First-principles data

When (CH3)2NNH2(a) → N(CH3)2(a) + NH2(a) on Mo(110) precovered with 10.7 × 10¹⁴ CO/cm² (1.12 nm² cell) is calculated with r²SCAN+rVV10//rev-vdW-DF2 (remark: the same calculation in rev-vdW-DF2 missed its lab check on clean surfaces' barriers), the transition-state energy relative to the adsorbed reactant is 1.03 eV and the ΔΔE_TS (covered − clean, each vs. gas phase) is 1.00 eV.

We ran optB88-vdW//rev-vdW-DF2 on the reaction RuOF4* → RuOF3* + F* on Ru(0001) precovered with 11.8 H per nm² (1.02 nm² cell) (remark: the same calculation in rev-vdW-DF2 missed its lab check on clean surfaces' barriers) and found that its transition-state energy relative to the adsorbed reactant is 0.07 eV, its E_a,app (from the gas-phase reactant) is -3.05 eV and its ΔΔE_TS (covered − clean, each vs. gas phase) is 1.39 eV.

We ran rev-vdW-DF2 on the reaction H2O2* → 2 OH* on Ir(111) precovered with 1.9 hfac per nm² (1.61 nm² cell, hfac: hexafluoroacetylacetonate) (remark: this method missed its lab check on clean surfaces' barriers; an adsorbed state may be short-lived; the saddle has no imaginary mode on a rigid slab; the saddle is mainly another motion than the bond's breaking) and found that its transition-state energy relative to the adsorbed reactant is 0.01 eV.

We ran RPBE//rev-vdW-DF2 on the reaction Ti(N(CH3)2)2Cl2* → Ti(N(CH3)2)2Cl* + Cl* on Si-terminated C54-TiSi2(111) precovered with 13.9 H per nm² (1.36 nm² cell) (remark: the surface itself rearranges; may include a further rebuilding of the surface; the reactant is unbound in this method, so this means little) and found that its transition-state energy relative to the adsorbed reactant is 1.36 eV.